Computed values

When the (100) surface of TiSiO4 in C2/m (4.4 Å film) is calculated with r²SCAN, the surface energy is 1.3 J/m2.